Crystal, System, Functional, Longest Mo-N bond length within the adsorbate [Å], C-N bond length within the adsorbate [Å]
Mo(N(CH3)2)4 adsorbed on Si-terminated tetragonal MoSi2(112) precovered with 4.8 CH3 per nm², supercell area of 1.65 nm², rev-vdW-DF2, 1.95, 1.46